Relaxed structures from a DFT study of a neutral S atom on Ge's site in clean Ge(111)-2×2 with adatoms

They can include metastable forms and reference structures, such as a clean host or a free molecule. Learned potentials proposed many of the starting structures, and made any amorphous part.

A slab (Ge122H12S), relaxed in r2SCAN+rVV10 with the first 36 atoms held:
135
Lattice="13.8573 0 0 6.9286 12.0007 0 0 0 30" pbc="T T F"
H 4.619 0 6
H 11.548 0 6
H 1.155 2 6
H 8.083 2 6
H 4.619 4 6
H 11.548 4 6
H 8.083 6 6
H 15.012 6 6
H 4.619 8.001 6
H 11.548 8.001 6
H 8.083 10.001 6
H 15.012 10.001 6
Ge 4.619 0 7.54
Ge 11.548 0 7.54
Ge 1.155 2 7.54
Ge 8.083 2 7.54
Ge 4.619 4 7.54
Ge 11.548 4 7.54
Ge 8.083 6 7.54
Ge 15.012 6 7.54
Ge 4.619 8.001 7.54
Ge 11.548 8.001 7.54
Ge 8.083 10.001 7.54
Ge 15.012 10.001 7.54
Ge 0 0 8.357
Ge 6.929 0 8.357
Ge 3.464 2 8.357
Ge 10.393 2 8.357
Ge 6.929 4 8.357
Ge 13.857 4 8.357
Ge 3.464 6 8.357
Ge 10.393 6 8.357
Ge 6.929 8.001 8.357
Ge 13.857 8.001 8.357
Ge 10.393 10.001 8.357
Ge 17.322 10.001 8.357
Ge 0.006 0.006 10.792
Ge 3.443 2.001 10.788
Ge 10.393 2 10.805
Ge 6.93 4.009 10.792
Ge 13.863 3.995 10.792
Ge 3.464 6.001 10.808
Ge 10.384 6.003 10.792
Ge 6.938 7.984 10.788
Ge 13.867 8.019 10.788
Ge 10.393 10.001 10.808
Ge 17.313 9.999 10.792
Ge 13.859 11.993 10.792
Ge 5.759 2 11.544
Ge 12.71 6.013 11.544
Ge 5.781 9.988 11.544
Ge 2.308 0 11.636
Ge 12.707 2 11.626
Ge 2.308 4 11.637
Ge 9.236 4.003 11.626
Ge 5.775 5.999 11.637
Ge 9.239 7.999 11.637
Ge 16.168 8.001 11.636
Ge 12.704 10.002 11.637
Ge 16.165 11.997 11.626
Ge 5.751 2 13.961
Ge 12.715 6.02 13.961
Ge 5.786 9.98 13.962
Ge 2.305 0.006 14.099
Ge 12.711 2 14.081
Ge 2.305 3.994 14.1
Ge 9.234 4.007 14.08
Ge 5.782 5.999 14.101
Ge 9.235 7.993 14.101
Ge 16.164 8.007 14.099
Ge 12.711 10.001 14.1
Ge 16.163 11.994 14.081
Ge 8.018 1.999 14.813
Ge 11.581 4.056 14.813
Ge 18.51 11.943 14.815
Ge 4.638 0.029 14.872
Ge 4.638 3.969 14.872
Ge 14.978 5.999 14.872
Ge 4.637 8.03 14.872
Ge 11.566 7.969 14.872
Ge 8.049 10 14.872
Ge 15.008 1.999 14.953
Ge 8.087 5.995 14.953
Ge 15.015 10.003 14.953
Ge 7.984 2 17.245
Ge 11.597 4.086 17.246
Ge 18.526 11.915 17.248
Ge 4.674 0.076 17.335
Ge 4.675 3.923 17.335
Ge 14.918 5.991 17.335
Ge 11.587 7.914 17.335
Ge 18.516 8.086 17.336
Ge 7.99 10.01 17.336
Ge 1.154 2 17.433
Ge 8.084 5.999 17.433
Ge 15.013 10.001 17.433
Ge 10.393 1.999 17.511
Ge 3.465 5.998 17.756
Ge 10.394 9.998 17.756
Ge 6.956 0.007 18.288
Ge 13.837 0.019 18.292
Ge 3.459 1.999 18.288
Ge 6.956 3.991 18.29
Ge 13.838 3.98 18.289
Ge 10.388 5.972 18.29
Ge 6.933 7.995 18.287
Ge 13.861 8.004 18.287
Ge 17.316 10.027 18.29
Ge 10.39 2.008 19.832
Ge 17.317 6.01 20.152
Ge 10.385 10.009 20.152
Ge 6.857 0.17 20.812
Ge 3.62 2.005 20.791
Ge 6.856 3.83 20.813
Ge 13.744 4.147 20.813
Ge 10.577 5.979 20.813
Ge 13.775 7.867 20.791
Ge 6.851 8.134 20.791
Ge 17.505 10.03 20.814
Ge 20.668 11.858 20.815
Ge 9.377 0.243 21.169
Ge 12.42 2.001 21.175
Ge 9.376 3.761 21.177
Ge 16.204 4.094 21.322
Ge 5.676 5.987 21.321
Ge 16.225 7.928 21.324
Ge 9.299 8.079 21.321
Ge 12.602 10.014 21.321
Ge 9.272 11.915 21.325
Ge 5.752 1.999 22.067
Ge 12.715 6.02 22.069
Ge 5.786 9.979 22.068
Ge 3.464 6.001 22.745
Ge 10.393 10 22.745
S 10.388 2.002 22.757

A slab (Ge122H12S), relaxed in r2SCAN+rVV10 with the first 36 atoms held:
135
Lattice="13.8573 0 0 6.9286 12.0007 0 0 0 30" pbc="T T F"
H 4.619 0 6
H 11.548 0 6
H 1.155 2 6
H 8.083 2 6
H 4.619 4 6
H 11.548 4 6
H 8.083 6 6
H 15.012 6 6
H 4.619 8.001 6
H 11.548 8.001 6
H 8.083 10.001 6
H 15.012 10.001 6
Ge 4.619 0 7.54
Ge 11.548 0 7.54
Ge 1.155 2 7.54
Ge 8.083 2 7.54
Ge 4.619 4 7.54
Ge 11.548 4 7.54
Ge 8.083 6 7.54
Ge 15.012 6 7.54
Ge 4.619 8.001 7.54
Ge 11.548 8.001 7.54
Ge 8.083 10.001 7.54
Ge 15.012 10.001 7.54
Ge 0 0 8.357
Ge 6.929 0 8.357
Ge 3.464 2 8.357
Ge 10.393 2 8.357
Ge 6.929 4 8.357
Ge 13.857 4 8.357
Ge 3.464 6 8.357
Ge 10.393 6 8.357
Ge 6.929 8.001 8.357
Ge 13.857 8.001 8.357
Ge 10.393 10.001 8.357
Ge 17.322 10.001 8.357
Ge 0.006 0.011 10.793
Ge 3.462 2.003 10.794
Ge 10.395 1.997 10.804
Ge 6.938 4.007 10.791
Ge 13.857 3.991 10.79
Ge 10.383 5.995 10.791
Ge 17.318 6.002 10.801
Ge 6.926 8.005 10.795
Ge 13.856 8.004 10.794
Ge 10.393 10.005 10.801
Ge 17.309 10.001 10.793
Ge 13.865 11.996 10.79
Ge 2.313 0.005 11.629
Ge 5.782 2 11.573
Ge 12.704 1.999 11.632
Ge 9.241 3.995 11.633
Ge 16.162 4 11.618
Ge 5.776 5.999 11.609
Ge 12.699 5.993 11.573
Ge 9.238 7.999 11.609
Ge 16.16 8 11.629
Ge 12.706 10.005 11.618
Ge 19.623 10.015 11.578
Ge 16.167 11.999 11.632
Ge 5.794 2.001 14.003
Ge 12.691 5.983 14.003
Ge 19.613 10.033 14.012
Ge 2.315 0.015 14.088
Ge 12.712 2 14.089
Ge 9.24 3.997 14.093
Ge 16.156 3.994 14.071
Ge 5.779 6.001 14.057
Ge 9.235 7.996 14.056
Ge 16.151 8.003 14.088
Ge 12.713 10.007 14.07
Ge 16.162 11.992 14.089
Ge 4.627 3.975 14.829
Ge 4.635 8.024 14.825
Ge 11.565 7.981 14.828
Ge 8.055 9.999 14.825
Ge 4.648 0.031 14.868
Ge 11.543 0.007 14.913
Ge 1.159 2.005 14.943
Ge 8.071 1.991 14.894
Ge 11.562 4.006 14.894
Ge 8.082 6.003 14.899
Ge 14.971 5.991 14.868
Ge 15.005 9.999 14.943
Ge 4.688 0.078 17.33
Ge 4.638 3.928 17.275
Ge 14.91 5.98 17.33
Ge 11.601 7.948 17.275
Ge 4.666 8.068 17.266
Ge 8.002 9.994 17.266
Ge 1.162 2.004 17.417
Ge 8.034 1.981 17.354
Ge 11.59 4.034 17.354
Ge 8.074 6.016 17.358
Ge 15.005 9.996 17.417
Ge 18.492 11.974 17.379
Ge 17.315 6.005 17.723
Ge 10.392 10.009 17.722
Ge 10.378 2.026 18.042
Ge 6.917 4.015 18.16
Ge 10.386 6.018 18.16
Ge 6.93 7.999 18.226
Ge 17.321 9.977 18.212
Ge 6.95 11.99 18.212
Ge 3.468 2.002 18.272
Ge 13.86 3.972 18.324
Ge 13.854 7.999 18.272
Ge 13.881 11.985 18.325
Ge 17.276 6.002 20.117
Ge 10.414 10.041 20.116
Ge 10.299 2.162 20.473
Ge 6.788 3.941 20.622
Ge 10.515 6.093 20.622
Ge 6.818 8.192 20.72
Ge 17.47 10.001 20.669
Ge 6.854 11.872 20.669
Ge 6.905 0.117 20.844
Ge 3.682 2.04 20.78
Ge 13.768 4.08 20.844
Ge 13.714 7.832 20.78
S 9.143 4.165 21.186
Ge 2.371 4.104 21.321
Ge 5.64 6.061 21.264
Ge 16.187 7.915 21.273
Ge 9.253 8.146 21.263
Ge 12.582 9.999 21.32
Ge 9.302 11.94 21.273
Ge 9.328 0.001 21.534
Ge 12.657 1.923 21.533
Ge 5.875 2.061 22.02
Ge 12.6 5.943 22.02
Ge 19.607 10.043 21.958
Ge 17.333 6.035 22.725
Ge 10.357 10.008 22.724
Ge 10.605 1.633 23.035

A slab (Ge122H12S), relaxed in r2SCAN+rVV10 with the first 36 atoms held:
135
Lattice="13.8573 0 0 6.9286 12.0007 0 0 0 30" pbc="T T F"
H 4.619 0 6
H 11.548 0 6
H 1.155 2 6
H 8.083 2 6
H 4.619 4 6
H 11.548 4 6
H 8.083 6 6
H 15.012 6 6
H 4.619 8.001 6
H 11.548 8.001 6
H 8.083 10.001 6
H 15.012 10.001 6
Ge 4.619 0 7.54
Ge 11.548 0 7.54
Ge 1.155 2 7.54
Ge 8.083 2 7.54
Ge 4.619 4 7.54
Ge 11.548 4 7.54
Ge 8.083 6 7.54
Ge 15.012 6 7.54
Ge 4.619 8.001 7.54
Ge 11.548 8.001 7.54
Ge 8.083 10.001 7.54
Ge 15.012 10.001 7.54
Ge 0 0 8.357
Ge 6.929 0 8.357
Ge 3.464 2 8.357
Ge 10.393 2 8.357
Ge 6.929 4 8.357
Ge 13.857 4 8.357
Ge 3.464 6 8.357
Ge 10.393 6 8.357
Ge 6.929 8.001 8.357
Ge 13.857 8.001 8.357
Ge 10.393 10.001 8.357
Ge 17.322 10.001 8.357
Ge 13.859 0.009 10.792
Ge 3.451 2.001 10.79
Ge 10.393 2 10.804
Ge 6.935 4.01 10.792
Ge 13.859 3.993 10.792
Ge 3.464 6.001 10.805
Ge 10.384 6.002 10.792
Ge 6.934 7.994 10.79
Ge 13.863 8.008 10.79
Ge 10.392 10 10.805
Ge 17.313 10 10.792
Ge 13.863 11.992 10.792
Ge 2.306 0 11.627
Ge 5.77 2 11.551
Ge 12.703 2 11.633
Ge 9.24 4.002 11.628
Ge 16.163 3.999 11.627
Ge 5.777 6.002 11.627
Ge 12.704 6.003 11.562
Ge 9.238 7.998 11.631
Ge 16.167 8.001 11.63
Ge 5.775 9.997 11.561
Ge 12.705 9.998 11.626
Ge 16.168 11.998 11.628
Ge 5.778 1.999 13.972
Ge 12.702 5.995 13.987
Ge 19.629 10.003 13.986
Ge 2.3 0.004 14.085
Ge 12.703 1.999 14.091
Ge 9.244 4.005 14.084
Ge 16.158 3.994 14.086
Ge 5.784 6.007 14.085
Ge 9.234 7.994 14.092
Ge 16.162 8.005 14.09
Ge 12.712 9.992 14.084
Ge 16.172 11.994 14.084
Ge 4.637 0.023 14.833
Ge 8.05 1.998 14.838
Ge 4.637 3.973 14.834
Ge 15.008 1.998 14.939
Ge 11.571 4.032 14.872
Ge 8.087 5.994 14.938
Ge 14.977 5.999 14.867
Ge 11.564 7.965 14.864
Ge 18.492 8.031 14.865
Ge 8.047 9.998 14.864
Ge 15.015 10.001 14.938
Ge 18.499 11.965 14.872
Ge 4.668 0.054 17.286
Ge 8.051 1.997 17.274
Ge 4.667 3.943 17.286
Ge 11.582 4.047 17.318
Ge 14.915 5.987 17.328
Ge 11.585 7.904 17.327
Ge 18.513 8.09 17.326
Ge 7.985 10.009 17.326
Ge 18.51 11.948 17.318
Ge 14.982 1.998 17.415
Ge 8.099 6.007 17.413
Ge 15.027 9.988 17.413
Ge 17.317 6.007 17.736
Ge 10.388 9.986 17.724
Ge 10.405 1.996 17.844
Ge 6.947 0.005 18.204
Ge 3.46 1.997 18.174
Ge 6.946 3.988 18.203
Ge 13.85 0.007 18.302
Ge 13.85 3.987 18.302
Ge 10.39 5.975 18.297
Ge 6.93 7.987 18.268
Ge 13.86 8.008 18.272
Ge 17.318 10.018 18.296
Ge 17.293 6.021 20.137
Ge 10.366 9.983 20.126
Ge 10.402 1.999 20.202
Ge 6.986 0.042 20.703
Ge 3.509 2 20.667
Ge 6.983 3.955 20.702
Ge 13.73 4.058 20.807
Ge 10.5 5.913 20.804
Ge 13.761 7.865 20.779
Ge 6.835 8.129 20.776
Ge 17.427 10.084 20.804
Ge 20.656 11.935 20.808
Ge 16.206 4.133 21.346
Ge 5.625 5.983 21.327
Ge 16.215 7.939 21.283
Ge 9.29 8.057 21.271
Ge 12.553 10.01 21.32
Ge 9.275 11.862 21.339
S 5.778 1.996 21.405
Ge 12.481 1.995 21.54
Ge 9.368 0.22 21.555
Ge 9.365 3.774 21.554
Ge 12.69 5.981 22.018
Ge 19.618 10.007 22.016
Ge 17.312 6.02 22.767
Ge 10.382 9.973 22.758
Ge 10.408 1.997 23.302

A slab (Ge122H12S), relaxed in r2SCAN+rVV10 with the first 36 atoms held:
135
Lattice="13.8573 0 0 6.9286 12.0007 0 0 0 30" pbc="T T F"
H 4.619 0 6
H 11.548 0 6
H 1.155 2 6
H 8.083 2 6
H 4.619 4 6
H 11.548 4 6
H 8.083 6 6
H 15.012 6 6
H 4.619 8.001 6
H 11.548 8.001 6
H 8.083 10.001 6
H 15.012 10.001 6
Ge 4.619 0 7.54
Ge 11.548 0 7.54
Ge 1.155 2 7.54
Ge 8.083 2 7.54
Ge 4.619 4 7.54
Ge 11.548 4 7.54
Ge 8.083 6 7.54
Ge 15.012 6 7.54
Ge 4.619 8.001 7.54
Ge 11.548 8.001 7.54
Ge 8.083 10.001 7.54
Ge 15.012 10.001 7.54
Ge 0 0 8.357
Ge 6.929 0 8.357
Ge 3.464 2 8.357
Ge 10.393 2 8.357
Ge 6.929 4 8.357
Ge 13.857 4 8.357
Ge 3.464 6 8.357
Ge 10.393 6 8.357
Ge 6.929 8.001 8.357
Ge 13.857 8.001 8.357
Ge 10.393 10.001 8.357
Ge 17.322 10.001 8.357
Ge 0.005 0.009 10.792
Ge 3.456 2.001 10.792
Ge 10.393 2.001 10.803
Ge 6.933 4.009 10.792
Ge 13.862 3.993 10.792
Ge 3.464 6.001 10.804
Ge 10.383 6.001 10.792
Ge 6.932 7.995 10.792
Ge 13.861 8.008 10.792
Ge 10.392 10.001 10.804
Ge 17.312 10.001 10.791
Ge 13.861 11.993 10.792
Ge 2.31 0.001 11.627
Ge 5.775 2 11.564
Ge 12.704 2 11.625
Ge 2.309 3.999 11.628
Ge 9.238 4.001 11.625
Ge 5.775 6.001 11.628
Ge 12.702 6 11.564
Ge 9.237 8 11.628
Ge 16.166 8.001 11.627
Ge 5.773 10.002 11.564
Ge 12.703 10 11.628
Ge 16.166 11.999 11.625
Ge 5.779 2 13.99
Ge 12.7 5.995 13.99
Ge 19.628 10.005 13.989
Ge 2.308 0.007 14.085
Ge 12.712 2 14.08
Ge 2.309 3.993 14.085
Ge 9.233 4.008 14.08
Ge 5.781 6.003 14.086
Ge 9.232 7.996 14.086
Ge 16.161 8.005 14.085
Ge 12.709 9.998 14.085
Ge 16.162 11.992 14.08
Ge 4.638 0.027 14.859
Ge 1.157 1.999 14.937
Ge 8.057 1.999 14.857
Ge 4.639 3.972 14.859
Ge 11.562 4.023 14.856
Ge 8.083 6.001 14.937
Ge 14.979 5.997 14.859
Ge 11.562 7.969 14.859
Ge 18.491 8.03 14.859
Ge 8.05 10.003 14.859
Ge 15.012 9.998 14.937
Ge 18.49 11.977 14.856
Ge 4.667 0.076 17.315
Ge 7.997 2 17.303
Ge 4.667 3.923 17.315
Ge 11.591 4.075 17.303
Ge 14.922 5.997 17.315
Ge 11.59 7.921 17.315
Ge 18.518 8.08 17.315
Ge 7.993 10.004 17.315
Ge 18.519 11.927 17.303
Ge 1.161 2 17.408
Ge 8.081 6.005 17.409
Ge 15.009 9.995 17.408
Ge 3.465 5.999 17.738
Ge 10.394 9.999 17.738
Ge 10.393 2 17.76
Ge 13.861 0.013 18.264
Ge 3.46 1.999 18.273
Ge 6.94 4.009 18.265
Ge 13.862 3.985 18.265
Ge 10.38 5.995 18.265
Ge 6.931 7.996 18.271
Ge 13.86 8.004 18.273
Ge 17.308 10.004 18.264
Ge 13.868 11.989 18.265
S 10.39 2.005 20.062
Ge 17.317 6.008 20.132
Ge 10.389 10.009 20.132
Ge 6.891 0.165 20.755
Ge 3.632 2.005 20.775
Ge 6.889 3.838 20.755
Ge 13.733 4.115 20.755
Ge 10.554 5.953 20.754
Ge 13.77 7.858 20.775
Ge 6.845 8.146 20.773
Ge 17.483 10.056 20.754
Ge 20.657 11.889 20.754
Ge 16.198 4.088 21.29
Ge 5.684 5.985 21.288
Ge 16.223 7.936 21.291
Ge 9.297 8.071 21.288
Ge 12.611 10.017 21.29
Ge 9.266 11.92 21.291
Ge 9.366 0.22 21.451
Ge 12.448 2 21.451
Ge 9.363 3.785 21.452
Ge 5.788 1.999 22.007
Ge 12.696 5.988 22.007
Ge 19.625 10.011 22.007
Ge 3.465 6.003 22.727
Ge 10.391 10.001 22.727
Ge 10.391 2.004 23.166

A slab (Ge122H12S), relaxed in r2SCAN+rVV10 with the first 36 atoms held:
135
Lattice="13.8573 0 0 6.9286 12.0007 0 0 0 30" pbc="T T F"
H 4.619 0 6
H 11.548 0 6
H 1.155 2 6
H 8.083 2 6
H 4.619 4 6
H 11.548 4 6
H 8.083 6 6
H 15.012 6 6
H 4.619 8.001 6
H 11.548 8.001 6
H 8.083 10.001 6
H 15.012 10.001 6
Ge 4.619 0 7.54
Ge 11.548 0 7.54
Ge 1.155 2 7.54
Ge 8.083 2 7.54
Ge 4.619 4 7.54
Ge 11.548 4 7.54
Ge 8.083 6 7.54
Ge 15.012 6 7.54
Ge 4.619 8.001 7.54
Ge 11.548 8.001 7.54
Ge 8.083 10.001 7.54
Ge 15.012 10.001 7.54
Ge 0 0 8.357
Ge 6.929 0 8.357
Ge 3.464 2 8.357
Ge 10.393 2 8.357
Ge 6.929 4 8.357
Ge 13.857 4 8.357
Ge 3.464 6 8.357
Ge 10.393 6 8.357
Ge 6.929 8.001 8.357
Ge 13.857 8.001 8.357
Ge 10.393 10.001 8.357
Ge 17.322 10.001 8.357
Ge 0.005 0.008 10.792
Ge 3.46 2 10.794
Ge 10.391 1.999 10.804
Ge 6.932 4.01 10.792
Ge 13.86 3.991 10.791
Ge 3.464 6.001 10.803
Ge 10.382 5.999 10.791
Ge 6.929 7.998 10.795
Ge 13.863 8.012 10.789
Ge 10.393 10.001 10.803
Ge 17.311 10.001 10.792
Ge 13.862 11.993 10.792
Ge 2.31 0.002 11.628
Ge 5.78 1.999 11.57
Ge 12.703 1.997 11.626
Ge 2.308 3.998 11.623
Ge 9.235 3.998 11.626
Ge 5.775 6.002 11.628
Ge 12.704 6.004 11.552
Ge 9.237 7.999 11.623
Ge 16.167 8 11.627
Ge 12.703 10.001 11.627
Ge 19.627 10.006 11.57
Ge 16.165 11.998 11.629
Ge 5.789 1.998 14
Ge 12.708 6.01 13.973
Ge 19.622 10.013 14
Ge 2.312 0.009 14.086
Ge 12.709 1.999 14.082
Ge 2.305 3.993 14.079
Ge 9.234 4.005 14.082
Ge 5.78 6.007 14.086
Ge 9.233 7.993 14.079
Ge 16.162 8.007 14.084
Ge 12.711 10 14.084
Ge 16.158 11.986 14.086
Ge 4.636 3.972 14.848
Ge 11.57 4.038 14.826
Ge 8.051 10 14.848
Ge 4.641 0.027 14.865
Ge 1.154 2 14.935
Ge 8.069 1.993 14.881
Ge 8.085 5.999 14.935
Ge 14.981 5.999 14.855
Ge 11.563 7.972 14.855
Ge 18.49 8.033 14.865
Ge 15.008 9.992 14.946
Ge 18.479 11.984 14.882
Ge 4.681 0.069 17.321
Ge 7.984 1.974 17.344
Ge 4.651 3.917 17.298
Ge 11.591 4.075 17.267
Ge 14.919 5.998 17.312
Ge 11.592 7.919 17.311
Ge 18.504 8.089 17.321
Ge 7.996 9.987 17.299
Ge 18.503 11.902 17.345
Ge 1.162 1.999 17.408
Ge 8.079 6.006 17.407
Ge 15.008 9.994 17.415
Ge 17.319 5.999 17.727
Ge 10.396 9.996 17.728
Ge 10.389 1.993 17.756
Ge 6.924 4.008 18.236
Ge 6.939 11.999 18.237
Ge 3.461 1.988 18.268
Ge 13.856 3.984 18.261
Ge 10.381 5.991 18.259
Ge 6.92 7.991 18.267
Ge 13.858 8 18.282
Ge 17.289 9.989 18.32
Ge 13.864 11.967 18.32
S 10.694 2.532 19.982
Ge 3.473 5.957 20.12
Ge 10.335 9.998 20.12
Ge 6.819 3.816 20.713
Ge 20.67 11.819 20.715
Ge 6.939 0.073 20.823
Ge 3.646 1.977 20.768
Ge 13.825 4.192 20.766
Ge 10.574 6.072 20.764
Ge 13.77 7.863 20.793
Ge 6.815 8.146 20.766
Ge 17.379 10.05 20.823
Ge 2.396 4.065 21.309
Ge 5.676 5.979 21.286
Ge 16.239 7.875 21.27
Ge 9.25 8.108 21.304
Ge 12.55 10.003 21.271
Ge 9.261 11.911 21.291
Ge 12.652 2.028 21.358
Ge 9.282 3.978 21.357
Ge 5.801 1.946 22.002
Ge 12.705 6.003 22.039
Ge 19.571 9.995 22.003
Ge 10.223 1.718 22.198
Ge 15.861 11.471 22.23
Ge 3.475 5.985 22.719
Ge 10.37 10.002 22.718

A slab (Ge122H12S), relaxed in r2SCAN+rVV10 with the first 36 atoms held:
135
Lattice="13.8573 0 0 6.9286 12.0007 0 0 0 30" pbc="T T F"
H 4.619 0 6
H 11.548 0 6
H 1.155 2 6
H 8.083 2 6
H 4.619 4 6
H 11.548 4 6
H 8.083 6 6
H 15.012 6 6
H 4.619 8.001 6
H 11.548 8.001 6
H 8.083 10.001 6
H 15.012 10.001 6
Ge 4.619 0 7.54
Ge 11.548 0 7.54
Ge 1.155 2 7.54
Ge 8.083 2 7.54
Ge 4.619 4 7.54
Ge 11.548 4 7.54
Ge 8.083 6 7.54
Ge 15.012 6 7.54
Ge 4.619 8.001 7.54
Ge 11.548 8.001 7.54
Ge 8.083 10.001 7.54
Ge 15.012 10.001 7.54
Ge 0 0 8.357
Ge 6.929 0 8.357
Ge 3.464 2 8.357
Ge 10.393 2 8.357
Ge 6.929 4 8.357
Ge 13.857 4 8.357
Ge 3.464 6 8.357
Ge 10.393 6 8.357
Ge 6.929 8.001 8.357
Ge 13.857 8.001 8.357
Ge 10.393 10.001 8.357
Ge 17.322 10.001 8.357
Ge 0.002 0.005 10.792
Ge 6.931 -0.001 10.792
Ge 3.45 2 10.792
Ge 10.395 2.001 10.804
Ge 6.929 4.012 10.791
Ge 13.865 3.992 10.794
Ge 10.391 6.004 10.793
Ge 17.319 5.998 10.804
Ge 6.929 7.99 10.79
Ge 13.864 8.012 10.793
Ge 10.391 10.003 10.804
Ge 17.315 9.994 10.788
Ge 2.305 0 11.63
Ge 5.767 2.007 11.565
Ge 12.707 1.998 11.629
Ge 2.311 3.998 11.638
Ge 9.236 4.005 11.617
Ge 5.77 6 11.631
Ge 12.712 6.001 11.569
Ge 9.232 8 11.619
Ge 16.167 7.998 11.631
Ge 5.774 9.996 11.567
Ge 12.704 10.006 11.624
Ge 16.171 11.993 11.612
Ge 5.761 2.014 13.992
Ge 12.726 6.004 13.997
Ge 5.774 9.985 13.994
Ge 2.295 0.005 14.088
Ge 12.717 1.995 14.087
Ge 2.309 3.993 14.099
Ge 9.236 4.014 14.07
Ge 5.77 6.004 14.09
Ge 9.228 7.998 14.072
Ge 16.166 8.003 14.089
Ge 12.711 10.012 14.08
Ge 16.176 11.979 14.062
Ge 8.06 1.988 14.797
Ge 11.566 4.029 14.835
Ge 11.559 7.978 14.825
Ge 4.626 0.036 14.853
Ge 4.634 3.983 14.899
Ge 8.076 6.004 14.926
Ge 15.002 5.999 14.895
Ge 18.486 8.024 14.887
Ge 8.047 9.996 14.875
Ge 15.015 9.999 14.931
Ge 18.501 11.962 14.857
Ge 1.158 1.999 14.958
Ge 8.024 1.932 17.234
Ge 4.636 0.092 17.306
Ge 11.591 4.075 17.282
Ge 11.581 7.939 17.264
Ge 18.51 8.067 17.343
Ge 7.983 9.989 17.337
Ge 18.531 11.902 17.316
Ge 15.005 2.002 17.437
Ge 4.609 3.959 17.366
Ge 14.947 5.998 17.352
Ge 8.088 6.053 17.4
Ge 15.019 9.99 17.399
Ge 10.406 1.987 17.689
Ge 10.385 10.001 17.732
Ge 17.314 6.036 17.952
Ge 6.982 3.966 18.072
Ge 10.391 6.008 18.216
Ge 13.831 8.009 18.22
Ge 13.842 11.974 18.22
Ge 0.008 0.005 18.304
Ge 3.444 2.009 18.318
Ge 13.843 3.996 18.267
Ge 6.91 8.003 18.339
Ge 17.311 9.996 18.298
Ge 10.528 1.922 20.076
Ge 10.347 10.089 20.124
Ge 3.675 5.976 20.344
S 7.152 3.851 20.422
Ge 6.848 0.169 20.699
Ge 13.769 4.186 20.748
Ge 10.544 6.111 20.703
Ge 13.717 7.905 20.688
Ge 3.619 2.114 20.819
Ge 6.759 8.052 20.846
Ge 17.457 9.958 20.811
Ge 6.864 11.857 20.824
Ge 9.286 0.078 21.237
Ge 9.437 3.88 21.154
Ge 12.636 2.023 21.31
Ge 9.23 8.163 21.266
Ge 12.571 10.044 21.252
Ge 9.323 11.967 21.35
Ge 16.167 4.175 21.398
Ge 16.11 7.915 21.364
Ge 5.945 2.209 21.845
Ge 5.718 5.892 21.813
Ge 12.676 6.038 21.989
Ge 5.766 9.986 22.051
Ge 10.316 1.969 22.69
Ge 10.419 9.993 22.724
Ge 17.029 6.158 22.891
